First-principles data

Ta$_{7}$Nb$_{9}$ (space group Pm-3m, No. 221), Va$_{\mathrm{Nb}}^{×}$ (next to 1 Nb and 7 Ta), niobium-rich, 32 atoms/cell
functional: PET-OMAD-S (machine-learned potential)
E$_{f}$: 2.82 eV